## Rb2GeBr2F4 [I4/mmm, #139]
r2SCAN+rVV10 results
average QTAIM charge of Rb: 0.89 e
average QTAIM charge of Ge: 2.48 e
average QTAIM charge of Br: -0.60 e
average QTAIM charge of F: -0.76 e